First-principles data

monoclinic HfO2 (P21/c), Si on Hf's site next to W on Hf's site, net spin 0 μB at charge +2 and 1 μB at charge +1
functional: r2SCAN meta-GGA
remark: such values missed their lab check
emission width at 0 K (electron capture at charge +2): 0.52 eV